r²SCAN+rVV10 gives Cs<sub>2</sub>KAs (space group F-43m) a net magnetization of 0.0 μB per atom.